DFT results

tetragonal Ga2ZnRhCa (I-4m2, no. 119) was studied in DFT-r2SCAN, where its plasma frequency equals 5.53 eV, its rms Fermi velocity equals 6.49 ×10⁵ m/s, its resistivity times mean free path equals 11.0 ×10⁻¹⁶ Ω m², its lowest plasma frequency equals 4.70 eV, its highest plasma frequency equals 5.90 eV and its resistivity times mean free path along best axis equals 9.90 ×10⁻¹⁶ Ω m².

Within DFT-r2SCAN, triclinic Pt2Pd6Ge (P-1, no. 2) is found to have a plasma frequency of 3.77 eV, a rms Fermi velocity of 2.60 ×10⁵ m/s, a resistivity times mean free path of 10.6 ×10⁻¹⁶ Ω m², a lowest plasma frequency of 3.30 eV, a highest plasma frequency of 4.28 eV and a resistivity times mean free path along best axis of 8.58 ×10⁻¹⁶ Ω m².

Within DFT-r2SCAN, rhombohedral CuPt8Ca3 (R3m, no. 160) is found to have a plasma frequency of 4.36 eV, a rms Fermi velocity of 4.70 ×10⁵ m/s, a resistivity times mean free path of 13.4 ×10⁻¹⁶ Ω m², a lowest plasma frequency of 4.34 eV, a highest plasma frequency of 4.42 eV and a resistivity times mean free path along best axis of 12.7 ×10⁻¹⁶ Ω m².

Within DFT-r2SCAN, cubic Pd6AcRbO8 (Pm-3, no. 200) is found to have a plasma frequency of 1.00 eV, a rms Fermi velocity of 1.71 ×10⁵ m/s and a resistivity times mean free path of 94.2 ×10⁻¹⁶ Ω m².

monoclinic Au2Pd3Mg4 (C2/m, no. 12) was studied in DFT-r2SCAN, where its plasma frequency equals 6.31 eV, its rms Fermi velocity equals 9.49 ×10⁵ m/s, its resistivity times mean free path equals 12.1 ×10⁻¹⁶ Ω m², its lowest plasma frequency equals 5.93 eV, its highest plasma frequency equals 6.71 eV and its resistivity times mean free path along best axis equals 11.0 ×10⁻¹⁶ Ω m².

tetragonal RhNi2Ti (P4/mmm, no. 123) was studied in DFT-r2SCAN, where its plasma frequency equals 3.73 eV, its rms Fermi velocity equals 3.84 ×10⁵ m/s, its resistivity times mean free path equals 15.3 ×10⁻¹⁶ Ω m², its lowest plasma frequency equals 3.57 eV, its highest plasma frequency equals 4.05 eV and its resistivity times mean free path along best axis equals 12.9 ×10⁻¹⁶ Ω m².

Within DFT-r2SCAN, orthorhombic CrWP (Pnma, no. 62) is found to have a plasma frequency of 1.92 eV, a rms Fermi velocity of 1.70 ×10⁵ m/s, a resistivity times mean free path of 26.0 ×10⁻¹⁶ Ω m², a lowest plasma frequency of 1.11 eV, a highest plasma frequency of 2.63 eV and a resistivity times mean free path along best axis of 15.6 ×10⁻¹⁶ Ω m².

trigonal RhNi2Sb6 (P-31m, no. 162) was studied in DFT-r2SCAN, where its plasma frequency equals 3.29 eV, its rms Fermi velocity equals 5.56 ×10⁵ m/s, its resistivity times mean free path equals 27.1 ×10⁻¹⁶ Ω m², its lowest plasma frequency equals 2.72 eV, its highest plasma frequency equals 4.21 eV and its resistivity times mean free path along best axis equals 18.2 ×10⁻¹⁶ Ω m².

tetragonal ordered SrIn1.5Ga2Al0.5 (P-4m2, no. 115) was studied in DFT-r2SCAN, where its plasma frequency equals 4.00 eV, its rms Fermi velocity equals 8.63 ×10⁵ m/s, its resistivity times mean free path equals 28.5 ×10⁻¹⁶ Ω m², its lowest plasma frequency equals 2.03 eV, its highest plasma frequency equals 4.68 eV and its resistivity times mean free path along best axis equals 21.3 ×10⁻¹⁶ Ω m².

Within r2SCAN+rVV10, orthorhombic Bi3La (Cmcm, no. 63) is found to have a plasma frequency of 5.53 eV, a rms Fermi velocity of 8.15 ×10⁵ m/s, a resistivity times mean free path of 14.6 ×10⁻¹⁶ Ω m², a lowest plasma frequency of 4.17 eV, a highest plasma frequency of 6.41 eV and a resistivity times mean free path along best axis of 11.7 ×10⁻¹⁶ Ω m².

Within DFT-r2SCAN, MnRh2Al8 (Immm) is found to have a plasma frequency of 2.78 eV, a rms Fermi velocity of 4.65 ×10⁵ m/s, a resistivity times mean free path of 32.7 ×10⁻¹⁶ Ω m², a lowest plasma frequency of 1.70 eV, a highest plasma frequency of 3.95 eV and a resistivity times mean free path along best axis of 18.3 ×10⁻¹⁶ Ω m².

orthorhombic Cu2MgY2 (Cmmm, no. 65) was studied in DFT-r2SCAN, where its plasma frequency equals 4.09 eV, its rms Fermi velocity equals 4.47 ×10⁵ m/s, its resistivity times mean free path equals 14.0 ×10⁻¹⁶ Ω m², its lowest plasma frequency equals 2.37 eV, its highest plasma frequency equals 4.83 eV and its resistivity times mean free path along best axis equals 9.91 ×10⁻¹⁶ Ω m².